Calculated properties

Task: estimate the PBE result for intermetallic EuPtAu (Pnma).
Answer: magnetic moment per atom 2.25 μB/atom